First-principles data

Within r2SCAN+rVV10, Rb2TaCl4F2 (C2/m) is found to have a largest sphere-integrated spin magnetic moment of 0.33 μB. Within r2SCAN, Y6PdZn (I4/mmm) is found to have a largest sphere-integrated spin magnetic moment of 0.46 μB. Within r2SCAN, Ti₆ZnIn₃ (No. 11) is found to have a largest sphere-integrated spin magnetic moment of 1.20 μB. UNiZn (No. 189) was studied in r2SCAN, where its largest sphere-integrated spin magnetic moment equals 1.95 μB.